Simulation summary

| Compound | Case | Theory | Result |
|---|---|---|---|
| MoOF4 + HOSiH2OSiH2OH → MoO(OSiH2OSiH2OH)F3 + HF transition state (gas phase) | singlet path; path: proton relay through the neighboring OH; second reactant: a molecular model of a pair of neighbouring silanols; surface modeled: silica | ωB97X-D3(BJ) | magnitude of ν_imag 666 cm^-1; Hirshfeld group charge Q of the atoms originating from the first reactant -0.15 e |
| the transition state of the gas-phase reaction MoOF4 + Si(OH)(CH3)(OSiH3)2 → MoO(OSi(CH3)(OSiH3)2)F3 + HF | singlet path; second reactant: a molecular model of a silanol beside a methyl; surface modeled: a low-k organosilicate | ωB97X-V | magnitude of ν_imag 697 cm^-1; Hirshfeld group charge Q of the atoms originating from the first reactant -0.04 e |
| transition state for the gas-phase ligand-exchange reaction AlCl3 + SiH2I2 → AlCl2I + SiH2ClI | singlet path | ωB97X-D3(BJ) | magnitude of ν_imag 127 cm^-1; Hirshfeld group charge Q of the atoms originating from the first reactant -0.11 e |
| transition state of the gas-phase silylation Ru(acac)2(CO)2 + SiH4 → Ru(SiH3)(acac)(CO)2 + Hacac | singlet path; Hacac: acetylacetone (enol), acac: acetylacetonate | ωB97X-D3(BJ) | magnitude of ν_imag 871 cm^-1; length of the additional Ru-H bond between the two reactants 1.74 Å; Ru–H Mayer BO (additional inter-reactant bond) 0.37; Hirshfeld group charge Q of the atoms originating from the first reactant 0.05 e |
| the transition state of the gas-phase reaction Si(CH3)3(OCH3) + Si(CH3)(OSiH3)3 → Si(CH3)4 + Si(OCH3)(OSiH3)3 | singlet path; second reactant: a molecular model of a methyl; surface modeled: a low-k organosilicate | ωB97X-D3(BJ) | magnitude of ν_imag 216 cm^-1; d(Si–Si) of the additional bond between the reactants 2.82 Å; silicon–silicon Mayer bond order for the additional bond joining the two reactants 0.14; Hirshfeld group charge Q of the atoms originating from the first reactant 0.10 e |
| transition state of the gas-phase oxidative addition Rh(Me-amd)(CO)2 + SiH4 → RhH(Me-amd)(SiH3)(CO)2 | singlet path; Me-amd: N,N'-dimethylacetamidinate | ωB97X-D3(BJ) | magnitude of ν_imag 164 cm^-1; Hirshfeld group charge Q of the atoms originating from the first reactant 0.08 e |
| transition state of the gas-phase insertion NbH3Cp2 + SiH2 → NbH2(SiH3)Cp2 | singlet path | ωB97X-D3(BJ) | magnitude of ν_imag 247 cm^-1; Hirshfeld group charge Q of the atoms originating from the first reactant 0.36 e |
| TS of the protolysis Rh(CH2CHCH2)(CO)2(g) + HI(g) → RhI(CO)2(g) + CH3CHCH2(g) | singlet path, step 2 of 2 | ωB97X-D3(BJ) | magnitude of ν_imag 717 cm^-1; length of the additional Rh-H bond between the two reactants 1.60 Å; Rh–H Mayer BO (additional inter-reactant bond) 0.60; Hirshfeld group charge Q of the atoms originating from the first reactant 0.36 e |
| transition state of the gas-phase protolysis MoCp(CO)2(NO) + HCl → MoCl(CO)2(NO) + CpH | singlet path | ωB97X-D3(BJ) | magnitude of ν_imag 1164 cm^-1; Hirshfeld group charge Q of the atoms originating from the first reactant 0.26 e |
| TS for gas-phase activation of SiH2Cl2 by W(CO)5 via oxidative addition to form W(SiH2Cl)Cl(CO)5 | singlet path | ωB97X-V | magnitude of ν_imag 170 cm^-1; Hirshfeld group charge Q of the atoms originating from the first reactant 0.01 e |
| the transition state of the gas-phase reaction CoCp(CO) + Si(NH2)(OSiH3)3 → CoH(NHSi(OSiH3)3)Cp(CO) | singlet path; second reactant: a molecular model of an amino group on oxide; surface modeled: silicon oxynitride | ωB97X-D3(BJ) | magnitude of ν_imag 1062 cm^-1; Hirshfeld group charge Q of the atoms originating from the first reactant 0.17 e |
| transition state of the gas-phase reaction Mo(N(CH3)2)4 + SiH3OH → Mo(N(CH3)2)3(OSiH3) + HN(CH3)2 | singlet path; second reactant: a molecular model of a lone silanol, in its smallest model; surface modeled: silica | ωB97X-D3(BJ) | magnitude of ν_imag 350 cm^-1; Hirshfeld group charge Q of the atoms originating from the first reactant 0.15 e |
| gas-phase silylation TS for WCl5 + SiH4 → W(SiH3)Cl4 + HCl | doublet path | ωB97X-D3(BJ) | magnitude of ν_imag 300 cm^-1; length of the additional W-H bond between the two reactants 2.05 Å; W–H Mayer BO (additional inter-reactant bond) 0.13; Hirshfeld group charge Q of the atoms originating from the first reactant -0.09 e; total spin population on the atoms of the first reactant 1.02 |
| transition state of the gas-phase oxidative addition MoCp2 + H2O → MoHCp2(OH) | singlet path | ωB97X-D3(BJ) | magnitude of ν_imag 1333 cm^-1; Hirshfeld group charge Q of the atoms originating from the first reactant 0.16 e |
| TS of the protolysis Co(CH2CHCH2)(CO)3(g) + N2H4(g) → Co(NH2NH)(CO)3(g) + CH3CHCH2(g) | singlet path | ωB97X-D3(BJ) | magnitude of ν_imag 1361 cm^-1; Hirshfeld group charge Q of the atoms originating from the first reactant -0.05 e |
| transition state of the gas-phase oxidative addition Rh(acac)(cod) + NH3 → RhH(acac)(NH2)(cod) | singlet path; acac: acetylacetonate, cod: 1,5-cyclooctadiene | ωB97X-D3(BJ) | magnitude of ν_imag 1034 cm^-1; Hirshfeld group charge Q of the atoms originating from the first reactant 0.14 e |